First-principles data

r2SCAN predicts that Ca2PdNiZn (Imm2) (at 5 GPa) has a density of states N(E) averaged over approximately EF ± 0.2 eV of 0.439 states/eV per atom.